We ran GGA-PBEsol on a neutral Cl vacancy (site 1 of 2) in Li2AgBiCl6 (R3) (30-atom cell, from the pure elements) and found that its formation energy is 2.9 eV. We ran HSE06+D3 on a neutral vacant I site (site 2 of 3) in N₂H₃I₃ (P2₁/m, No. 11) (32-atom host supercell) and found that its mean outward shift of the defect site's first shell of neighbours is 0.365 Å and its largest shift of a host atom is 0.403 Å. We ran PET-OMAD-S (machine-learned potential) on the (010) surface of YScIr (Pnma) (12.7 Å film) and found that its surface energy is 1.2 J/m2. We ran r²SCAN on the (100) surface of Ni2Ge3O8 (C2/m) (4.7 Å film) and found that its electron affinity is 3.8 eV. When a neutral vacant Ta site (site 2 of 3) in TaMoC₂ (tantalum molybdenum carbide) (P6̄, No. 174) (36-atom host supercell) is calculated with SG4, the density of states within about 0.4 eV of the Fermi level is 0.386 states/eV per atom. When a neutral Nb antisite on the Bi site in bismuth orthoniobate (I4₁/a, No. 88) (24-atom host supercell) is calculated with r²SCAN, the computed widest gap near the Fermi level is 2.011 eV and the computed gap between filled and empty levels is 0.548 eV. In experiments on undoped BiNbO4 (phase not stated), the band gap is 3.5 eV. We ran HSE on InGa₄AlAs₂N₄ (P1, No. 1) and found that its computed band gap is 1.7 eV. We ran HSE12s on a neutral native Ag interstitial in Sr₂AgCu₃P₄ (strontium silver copper phosphide) (P4̄m2, No. 115) (30-atom host supercell) and found that its density of states within about 0.4 eV of the Fermi level is 0.257 states/eV per atom. When Zn substituting for Hg in stannite Cu2HgSiTe4 (I-42m) (1 in 5) is calculated with PBE0, the computed widest gap near the Fermi level is 1.663 eV and the computed gap between filled and empty levels is 1.663 eV. When a Hf substitutional on Nb in 2H-niobium(IV) selenide (1 in every 8 substituted) is calculated with r²SCAN+D3(BJ) (remark: doubtful: the cells may differ in a second way, such as a distortion that only some of them made, so their differences needn't come from the stated change), the substitution energy is -0.8 eV. When an In substitutional on Fe in Fe₂Al₃Si (iron aluminum silicide) (Fd3̄m, No. 227) (1 in every 8 substituted) is calculated with GGA-PBEsol (remark: doubtful: the average over energy may be far from the value at the Fermi level itself, and can even change the other way), the density of states within about 0.4 eV of the Fermi level is 0.539 states/eV per atom. When a film, in (110) orientation, of Mo-Pt-Pd compound MoPtPd (around 11 Å in thickness, indices relative to the ordered structure's axes, outermost Pd exchanged for Ag) is calculated with GGA-PBEsol, the density of states within about 0.2 eV of the Fermi level is 0.687 states/eV per atom. We ran r²SCAN+D3(BJ) on indium(II) selenide (C2/m, No. 12) and found that its lattice constant a is 6.979 Å, its lattice constant b is 4.031 Å, its lattice constant c is 8.762 Å, its density is 5.416 g/cm³, its mean distance to the nearest neighbour is 2.646 Å and its mean distance from Se to its 3 nearest neighbours is 2.646 Å. Experiment gives InSe (phase not stated) a density of 5.55 g/cm³. When a neutral Se antisite on the Ag site in Ag₄SnSe₅ (silver tin selenide) (I4/m, No. 87) (40-atom host supercell) is calculated with r²SCAN+SOC, the density of states within about 0.4 eV of the Fermi level is 0.402 states/eV per atom. When a Zn substitutional on Ga in Rh-Ga compound Rh₇Ga (Fm3̄m, No. 225) (1 in every 4 substituted) is calculated with r²SCAN, the lattice constant a is 7.595 Å, the mean distance from the doped site to its 12 nearest neighbours is 2.689 Å and the change in volume per atom is -0.104 %. When a neutral Ge vacancy (next to 1 Ge and 3 Si) in Sn3Ge3Si4 (Cm) (30-atom cell) is calculated with r²SCAN, the largest shift of a host atom is 2.204 Å. We ran LDA on the (100) surface of V₇Si (vanadium silicide) (I4/mmm, No. 139) (8.4 Å thick film) and found that its density of states within about 0.2 eV of the Fermi level is 1.351 states/eV per atom. When a Ga substitutional on Ge (site 12 of 13) in SnGe₁₃ (tin germanide) (P1, No. 1) (1 in every 26 substituted) is calculated with GFN1-xTB (tight binding), the density of states within about 0.4 eV of the Fermi level is 0.162 states/eV per atom. We ran PET-OMat-S (machine-learned potential) on the (100) surface of VSnO₄ (vanadium tin oxide) (I4₁md, No. 109) (9.8 Å thick film) and found that its surface energy is 0.7 J/m2. When the Ba-Pt-Al compound Ba₂Pt₂Al (R3̄m, No. 166) is calculated with PET-MAD-S 1.6 (machine-learned potential), the volume is 35 Å³/atom. When Pd7SnSb2 (I4/mmm) is calculated with SOGGA, the density of states within about 0.4 eV of the Fermi level is 0.365 states/eV per atom. When the Sr-Rh-Au compound Sr₈RhAu₂ (C2/m, No. 12) is calculated with GGA-PBEsol, the lowest optical phonon at the zone centre (negative if imaginary) is 22.10 cm⁻¹. We ran HSE on the Au-Ag compound Au₂Ag (Cmcm, No. 63) and found that its computed band gap is 0.0 eV. When the (010) surface of AgH3NBr (P21/m) (5.9 Å film) is calculated with HISS, the electron affinity is 2.0 eV.